chalcostibite CuSbS2 (space group Pnma), uniaxially strained by -1.6% along [010]
functional: MACE-MPA-0 (machine-learned potential)
energy relative to the unstrained cell: 1.003 meV/atom
uniaxial stress, positive in tension: -0.942 GPa

rhombohedral MgHg3ZnTe5 (space group R3m), uniaxially strained by -2.4% along [11-20]
functional: MACE-MPA-0 (machine-learned potential)
energy relative to the unstrained cell: 2.596 meV/atom
uniaxial stress, positive in tension: -0.990 GPa